Simulation summary

## caesium hexachloroplumbate(IV) [No. 147], neutral O interstitial, 27-atom cell, from the pure elements
PBEsol results
E_f: 0.40 eV

## AlAs4Ga7P4 [No. 160], neutral Ga on the P site (site 4 of 4), 48-atom cell, from the pure elements
LDA results
remark: doubtful: it includes the strain energy of another functional's geometry
E_f: 2.23 eV

## In5P2AsSb2 [Cm], neutral In vacancy (next to 2 As and 2 P), 30-atom cell, from the pure elements
r2SCAN results
remark: doubtful
E_f: 3.98 eV

## La2Ti2O7 [C2/m], neutral Ti vacancy, 33-atom cell, from the pure elements
mBEEF results
remark: doubtful: it includes the strain energy of another functional's geometry
E_f: 13.57 eV

## C3Mo2SiTi6 [No. 5], neutral Si on the C site (next to 1 Mo and 5 Ti), 24-atom cell, from the pure elements
PET-OMAD-S (machine-learned potential) results
E_f: 1.67 eV

## KTaS5 [P21/c], neutral S vacancy (site 5 of 10), 56-atom cell, from the pure elements
PET-MAD-S 1.6 (machine-learned potential) results
E_f: 0.53 eV

## AlGa2NP2 [No. 8], neutral Ga on the Al site (next to 1 N), 36-atom cell, from the pure elements
HSE06 results
remark: doubtful: it includes the strain energy of another functional's geometry
E_f: 0.50 eV

## CaSb [No. 194], neutral Ca on the Sb site, 32-atom cell, Sb-rich
r²SCAN-L results
remark: doubtful: it includes the strain energy of another functional's geometry
E_f: 2.70 eV

## NiPdSrZn [No. 160], neutral Zn on the Pd site, 32-atom cell, from the pure elements
r2SCAN results
E_f: 0.54 eV

## Si8TiW2Zr [No. 21], neutral Si vacancy (next to 9 Si, 1 Ti, 2 W and 2 Zr), 24-atom cell, from the pure elements
OFR2 results
remark: doubtful: it includes the strain energy of another functional's geometry
E_f: 1.46 eV

## strontium metatantalate [No. 123], neutral Sr self-interstitial, 36-atom cell, from the pure elements
LDA results
remark: doubtful: it includes the strain energy of another functional's geometry
E_f: -3.56 eV

## ZrNi4Ag [F-43m], neutral Ag-on-Ni antisite, 24-atom cell, from the pure elements
r²SCAN+rVV10 results
E_f: 1.27 eV

## As4LaY3 [No. 65], neutral La on the Y site (site 1 of 2), 32-atom cell, from the pure elements
PET-OMAD-S (machine-learned potential) results
E_f: 0.68 eV

## AuMg5Zn2 [No. 69], neutral Mg vacancy (6-fold site), 32-atom cell, from the pure elements
PET-MAD-S 1.6 (machine-learned potential) results
E_f: 0.83 eV

## Co4FeZr [No. 216], neutral Fe vacancy, 24-atom cell, from the pure elements
r²SCAN+rVV10 results
E_f: 2.15 eV

## RhPd2In4 [I4/mmm], neutral Pd-on-In antisite, 28-atom cell, from the pure elements
PET-OMAD-S (machine-learned potential) results
E_f: 0.07 eV

## Au6Cu [No. 123], neutral Au vacancy (10-fold site), 28-atom cell, Cu-rich
HSE06 results
remark: doubtful: it includes the strain energy of another functional's geometry
E_f: 0.97 eV

## Ge4SeTe3 [No. 6], neutral Te vacancy (site 2 of 2), 32-atom cell, from the pure elements
WC results
remark: doubtful: it includes the strain energy of another functional's geometry
E_f: 2.74 eV

## KLi6BiO6 [R-3m], neutral Li vacancy, 28-atom cell, from the pure elements
r2SCAN results
E_f: 4.78 eV

## MgPb2S2Se [No. 156], neutral Pb vacancy (next to 3 S and 3 Se), 24-atom cell, from the pure elements
PBEsol results
E_f: 2.34 eV

## NbCoAl [Amm2], neutral Nb vacancy (next to 7 Al, 5 Co and 4 Nb), 36-atom cell, from the pure elements
MACE-MPA-0 (machine-learned potential) results
E_f: 3.27 eV

## N12P6SeZn4 [No. 217], neutral Se on the P site, 46-atom cell, from the pure elements
LDA results
remark: doubtful: it includes the strain energy of another functional's geometry
E_f: 7.44 eV

## Zr2In9 [P-3], neutral Zr vacancy, 33-atom cell, In-rich
r2SCAN results
E_f: -0.04 eV

## Ca3Sn [P63/mmc], neutral Sn vacancy, 24-atom cell, Sn-rich
HSE06 results
remark: doubtful: it includes the strain energy of another functional's geometry
E_f: 4.09 eV

## In3N8Sc4Y [No. 10], neutral Sc vacancy (site 2 of 2), 32-atom cell, from the pure elements
PBEsol results
remark: doubtful
E_f: 9.19 eV

## Ca2O4Ti [No. 70], neutral Ca vacancy, 28-atom cell, from the pure elements
SevenNet-0 (machine-learned potential) results
E_f: 8.58 eV

## In5Al3As8 [P222], neutral Al-on-In antisite (site 3 of 4), 32-atom cell, from the pure elements
HSE06 results
remark: doubtful: it includes the strain energy of another functional's geometry
E_f: -0.54 eV

## GeO6SiSn [No. 149], neutral Li interstitial, 27-atom cell, from the pure elements
LAK results
remark: doubtful: it includes the strain energy of another functional's geometry
E_f: 0.46 eV

## SrY2Sn9 [P4/mmm], neutral Sn vacancy (site 3 of 4), 24-atom cell, from the pure elements
LDA results
remark: doubtful: it includes the strain energy of another functional's geometry
E_f: 1.10 eV

## Ga7PAs2Sb4 [Imm2], neutral Ga vacancy (site 6 of 7), 28-atom cell, from the pure elements
PBEsol results
remark: doubtful
E_f: 3.03 eV

## InIr4Se8 [No. 119], neutral In on the Se site (3-fold site), 26-atom cell, from the pure elements
r²SCAN+SOC results
remark: doubtful: it includes the strain energy of another functional's geometry
E_f: 1.29 eV

## Ge9Sn7 [No. 8], neutral Sn vacancy (site 4 of 7), 48-atom cell, Sn-rich
r2SCAN results
E_f: 2.48 eV